{"compound": "Cs2K4AsP", "space_group": "P4/mmm, no. 123", "method": "hybrid DFT (HSE06)", "theoretical minimum direct band gap [eV]": 1.89}
{"compound": "K2CoH7", "space_group": "Imm2", "method": "DFT (PBEsol)", "theoretical minimum direct band gap [eV]": 2.62}